DFT results

InGaSSe in P3m1, two-dimensional crystal, 3-layer | r²SCAN+D4 (remark: doubtful) | ionisation energy 5.78 eV
SnPtSe4 in Imma, (110) surface, 10.9 Å film | GGA-PBE | ionisation energy 5.51 eV
Bi₂Br₅Cl, two-dimensional crystal | LAK (remark: doubtful) | ionisation energy 7.75 eV
In₃PAsSb in Imm2, (010) facet, 4.4 Å thin film | HSE06 hybrid DFT | ionisation energy 5.16 eV